## HfZrFe4 in F-43m
r2SCAN results
magnetic moment: 1.21 μB per atom

## Cu4Ti3Ca3 in #65
r2SCAN results
magnetic moment: 0.00 μB per atom

## AlCaC2 in #162
r2SCAN+rVV10 results
formation energy per atom: -0.09 eV per atom

## AuPtDy in #62, (001)-oriented surface
r2SCAN results
γ_surf: 1.30 J m⁻²

## SbAsSe3 in P31, (0001) surface
r2SCAN+rVV10 results
γ_surf: 0.27 J m⁻²

## Ga3FeSc in #221
r2SCAN results
atomic volume: 15.6 Å^3/atom

## LaTi3O6 in P21/c
r2SCAN+U results
atomic volume: 12.1 Å^3/atom

## B3Se in #164
HSE06 results
calculated direct gap E_g^dir: 4.23 eV
calculated fundamental gap including spin–orbit effects: 3.77 eV